rev-vdW-DF2 gives MoCl4 adsorbed on Mo(321) precovered with 12.6 NH per nm² (1.11 nm² cell) (remark: it may split as it lands) a sum of net atomic Bader charges over the adsorbate of -1.27 e, a Δφ on adsorption of 1.13 eV and a highest unscaled harmonic adsorbate frequency ω_max of 353 cm^-1.
rev-vdW-DF2 gives Ru(C6H6)(chd) adsorbed on Ru(10-15) precovered with 1.2 chd per nm² (1.69 nm² cell, chd: 1,3-cyclohexadiene) (remark: an adsorbate's ring lies on the surface, and has nearly left its metal) a sum of net atomic Bader charges over the adsorbate of -0.46 e, a Δφ on adsorption of -0.65 eV and a highest unscaled harmonic adsorbate frequency ω_max of 3090 cm^-1.
r2SCAN+rVV10 gives SOCl2 on Ir(111) bearing a (2×2) quarter layer of O at fcc sites (coverage 0.98 per nm², intact) (remark: at best metastable, as a reacted form is lower in r2SCAN+rVV10) an adsorbate charge state from Bader charge analysis (net charge, electron gain negative) of -0.07 e and a ΔΦ of 0.09 eV.
rev-vdW-DF2 predicts that SiH2I adsorbed on Si-terminated C54-TiSi2(111) precovered with 3.7 N(CH3)2 per nm² (1.36 nm² cell) has a sum of net atomic Bader charges over the adsorbate of -0.53 e, a Δφ on adsorption of 0.52 eV and a highest unscaled harmonic adsorbate frequency ω_max of 2113 cm^-1.
rev-vdW-DF2 predicts that SiH2I2 adsorbed on the Co/Si-terminated (100) surface of CoSi precovered with 0.6 iPr-dad per nm² (1.56 nm² cell, iPr-dad: 1,4-diisopropyl-1,4-diazabutadiene) (remark: an adsorbed state may be short-lived; it may split as it lands) has a sum of net atomic Bader charges over the adsorbate of -0.20 e, a Δφ on adsorption of 0.24 eV and a highest unscaled harmonic adsorbate frequency ω_max of 2094 cm^-1.
rev-vdW-DF2 predicts that HI adsorbed on Rh(111) precovered with 1.3 hfac per nm² (1.57 nm² cell, hfac: hexafluoroacetylacetonate) has a sum of net atomic Bader charges over the adsorbate of 0.29 e, a Δφ on adsorption of -0.33 eV and a highest unscaled harmonic adsorbate frequency ω_max of 1971 cm^-1.
rev-vdW-DF2 gives SiH3SiH2* on Mo3Si(110) (Si-terminated) with 5.9 O per nm² pre-adsorbed (1.35 nm² cell) (remark: the layer rearranges into a higher form than its reference, and a lower one may exist; an adsorbate has partly split) a sum of net atomic Bader charges over the adsorbate of -0.34 e, a Δφ on adsorption of -0.23 eV and a highest unscaled harmonic adsorbate frequency ω_max of 2147 cm^-1.